When AlB3N4 [No. 38] is calculated with rVV10, the atomic volume is 10 Å3/atom.
We ran DFT-PBE on ordered Hf0.5Ti0.5WO4 [No. 65] (+1% uniaxial strain along [001]) and found that its atomic volume is 12 Å3/atom.